According to r²SCAN+rVV10, the zinc tin bismuth phosphide Zn2Sn2BiP3 (C2) has a volume of 24.8 Å³/atom.

At the r2SCAN level, the lead osmium oxide PbOs2O6 (P-31m) shows a volume of 14.0 Å³/atom.